Computed values

Calculations on hexagonal V3SiS6 [P63/mcm] with HSE06 yield a calculated bandgap of 0.81 eV.
Calculations on triclinic C11H15NO5 [P-1] with HSE06 yield a calculated bandgap of 3.42 eV.
With r2SCAN, we obtain for tetragonal NbPd9In2 [P4/mmm] a calculated bandgap of 0.00 eV.
With HSE06, we obtain for Tl2FeVF6 [I4/mmm] a calculated bandgap of 2.37 eV.
With HSE06, we obtain for hexagonal TmCuSi [P63/mmc] (remark: 4f levels left out) a calculated bandgap of 0.00 eV.
With HSE06, we obtain for trigonal ordered W0.5Mo0.5Se1.5S0.5 [P3m1] a calculated bandgap of 0.98 eV.
With HSE06, we obtain for Cs3AcSb2O8 [P-3m1] a calculated bandgap of 4.57 eV.
Calculations on C10H8N6Se2Zn [Cmce] with HSE06 yield a calculated bandgap of 3.03 eV.
Calculations on monoclinic GdPSeS3 [P21/m] with HSE06 yield a calculated bandgap of 2.59 eV.
With HSE06, we obtain for monoclinic MnF5 [P21] a calculated bandgap of 2.19 eV.
Calculations on C10H10Br2Cl6N2Sn [P21/c] with HSE06 yield a calculated bandgap of 4.21 eV.
With HSE06, we obtain for monoclinic Au8Sn2Ge [C2/m] a calculated bandgap of 0.00 eV.
Calculations on (C6H10N2)Br2 [P-1] with r2SCAN+rVV10 yield a calculated bandgap of 3.95 eV.
With r2SCAN+U+rVV10, we obtain for tetragonal RbMnI2Cl [P4/mmm] a calculated bandgap of 2.80 eV.
Calculations on monoclinic iron(II) oxide (FeO) [C2/c] with HSE06 yield a calculated bandgap of 2.25 eV.
Calculations on orthorhombic barium (Ba) [Cmcm] with r2SCAN yield a calculated bandgap of 0.00 eV. When Ba (bcc, Im-3m) is measured, the band gap is 0 eV (a metal, no gap).
Calculations on monoclinic Ti3CTe3 [P21/m] with HSE06 yield a calculated bandgap of 0.00 eV.
With HSE06, we obtain for monoclinic HfZr2Ni2Pd2P4 [Pm] a calculated bandgap of 0.00 eV.
With HSE06, we obtain for NZP-type cesium zirconium phosphate a calculated bandgap of 6.37 eV.
Calculations on rhombohedral PbZn(SO4)2 [R-3] with HSE06 yield a calculated bandgap of 6.06 eV.
Calculations on monoclinic Rb3HoSc2Te6 [C2/m] with HSE06 (remark: 4f levels left out) yield a calculated bandgap of 1.70 eV.
Calculations on monoclinic Rb2KNpF6 [P21/c] with HSE06 yield a calculated bandgap of 2.55 eV.
Calculations on tetragonal GdBiCu2O2Se2 [P4mm] with r2SCAN yield a calculated bandgap of 0.76 eV.
Calculations on Zr8Te2S [C2/m] with r2SCAN yield a calculated bandgap of 0.00 eV.